First-principles data

Calculations on TiZrTe4 (P2/m, No. 10) ((100) plane strained biaxially by +1.2%) with r²SCAN+rVV10 yield an electronic density of states near the Fermi level (within about 0.2 eV) of 0.310 states/eV per atom.
With DFT (r2SCAN), we obtain for Cu2TaMg (P4/mmm, No. 123) an electronic density of states near the Fermi level (within about 0.2 eV) of 0.577 states/eV per atom and a mean Fermi speed of 5.897 10⁵ m/s.
With LAK, we obtain for Zr2GaN (R3m) an electronic density of states near the Fermi level (within about 0.2 eV) of 0.367 states/eV per atom and a mean Fermi speed of 4.969 10⁵ m/s.
With OFR2, we obtain for Ba2SrCa (P4mm) an electronic density of states near the Fermi level (within about 0.2 eV) of 1.266 states/eV per atom and a mean Fermi speed of 2.036 10⁵ m/s.
With WC, we obtain for RhNiF6 (R-3, No. 148) an electronic density of states near the Fermi level (within about 0.2 eV) of 0.795 states/eV per atom, a near-E_F spin polarization of -48.95 % and a maximum local spin moment of 1.690 μB.
Calculations on Sc3Pd2Al3Si (P-62m) with hybrid DFT (HSE06) yield an electronic density of states near the Fermi level (within about 0.2 eV) of 0.226 states/eV per atom, a G_VRH of 62.55 GPa, an E_VRH of 157.6 GPa, an elastic stiffness c11 of 199.6 GPa, an elastic stiffness c12 of 66.25 GPa and an elastic stiffness c13 of 75.78 GPa.
Calculations on ZnZr2Cd2 (I4/mmm, No. 139) (fixed Mg2Zr2Zn cell) with DFT (r2SCAN) yield an electronic density of states near the Fermi level (within about 0.2 eV) of 0.697 states/eV per atom, a direction-averaged Drude plasma frequency of 4.181 eV, an intraband plasma energy for polarisation parallel to the basal plane of 4.776 eV, a free-carrier plasma energy in the c direction of 2.608 eV, a ρ_0λ averaged over transport directions of 14.73 10⁻¹⁶ Ω m² and an in-plane ρ_0 × λ (⊥ c) of 11.11 10⁻¹⁶ Ω m².
With LDA+SOC, we obtain for PdRhY2 (Fm-3m, No. 225) an electronic density of states near the Fermi level (within about 0.2 eV) of 0.537 states/eV per atom and a mean Fermi speed of 6.270 10⁵ m/s.
Calculations on L10 PtV ((001) plane strained biaxially by -2%) with LDA (VWN) yield an electronic density of states near the Fermi level (within about 0.2 eV) of 0.689 states/eV per atom and a mean Fermi speed of 4.817 10⁵ m/s.
Calculations on gamma′-Ni4N (+2.4% equibiaxial strain in (001), other strain components zero) with hybrid DFT (HSE06) (remark: doubtful: the cells may be in different spin or electronic states, so their differences needn't come from the stated change) yield an electronic density of states near the Fermi level (within about 0.2 eV) of 0.257 states/eV per atom, a near-E_F spin polarization of -14.66 %, a maximum local spin moment of 1.022 μB and a ΔE vs. the undeformed cell of -92.95 meV atom⁻¹.
Calculations on Heusler InCu2Y (Fm-3m, No. 225) with r²SCAN+SOC yield an electronic density of states near the Fermi level (within about 0.2 eV) of 0.319 states/eV per atom.
Calculations on Ga4PtIr3 (P4/mmm, No. 123) with DFT (PBEsol) yield an electronic density of states near the Fermi level (within about 0.2 eV) of 0.243 states/eV per atom, a G_VRH of 59.60 GPa, an E_VRH of 164.5 GPa, an elastic stiffness c11 of 388.4 GPa, an elastic stiffness c12 of 110.9 GPa and an elastic stiffness c13 of 195.3 GPa.
With hybrid DFT (HSE06), we obtain for IrMn3Hf2 (R-3m, No. 166) ((11-20) plane strained biaxially by -3%) (remark: not the ground state) an electronic density of states near the Fermi level (within about 0.2 eV) of 0.370 states/eV per atom, a near-E_F spin polarization of 5.01 % and a maximum local spin moment of 3.686 μB.
With DFT (PBEsol), we obtain for Sn2CuSb (R3m, No. 160) an electronic density of states near the Fermi level (within about 0.2 eV) of 0.480 states/eV per atom, a direction-averaged Drude plasma frequency of 7.599 eV, an intraband plasma energy for polarisation parallel to the basal plane of 6.540 eV, a free-carrier plasma energy in the c direction of 9.365 eV, a ρ_0λ averaged over transport directions of 9.339 10⁻¹⁶ Ω m² and an in-plane ρ_0 × λ (⊥ c) of 12.73 10⁻¹⁶ Ω m².
Calculations on CdPt3 (Cmmm, No. 65) (fixed Pt3In cell) with DFT (PBEsol) yield an electronic density of states near the Fermi level (within about 0.2 eV) of 0.785 states/eV per atom, a mean Fermi speed of 4.399 10⁵ m/s, a direction-averaged Drude plasma frequency of 6.324 eV and a ρ_0λ averaged over transport directions of 7.733 10⁻¹⁶ Ω m².
Calculations on Nb2TiYGe2 (P4mm, No. 99) (fixed YScNb2Ge2 cell) with hybrid DFT (HSE06) yield an electronic density of states near the Fermi level (within about 0.2 eV) of 0.637 states/eV per atom.